Calculated properties

When Mo8Sn (No. 139) is calculated with PET-OMat-S (machine-learned potential), the lowest optical phonon at the zone centre (negative if imaginary) is -42.26 cm⁻¹.

We ran DFT (PBEsol) on BiCu3 (No. 194) and found that its lowest optical phonon at the zone centre (negative if imaginary) is 57.13 cm⁻¹.